{"compound": "amorphous In-Ga-Zn-O (In:Ga:Zn = 2:3:1)", "system": "O atom (bonded to 1 In, 1 Ga and 1 Zn; 3.98 Å from the defect) at an O vacancy (charge +2; the missing O was bonded to 1 In and 2 Ga; nearest metals Ga at 2.4 Å, In at 2.5 Å, Ga at 3.4 Å, In at 3.4 Å and Ga at 3.4 Å)", "method": "HSE06 on r2SCAN geometries", "remark": "such values missed their lab check; a learned potential made the glass; includes a lasting rearrangement of the glass", "oxygen-17 quadrupolar coupling C_Q [MHz]": 5.86}
{"compound": "alpha-Al2O3", "space_group": "R-3c", "system": "P on O's site, charge +5, P relaxed off the site, like an interstitial beside a vacancy", "method": "PBEsol (partly with r2SCAN force constants) + T-matrix", "remark": "not checked against measurements; the defect's scattering is probably a little low; a charged defect's resonance can depend on the cell's size", "lowest-lying phonon scattering resonance frequency, phase-shift derived, sharp or broad [THz]": 3.3}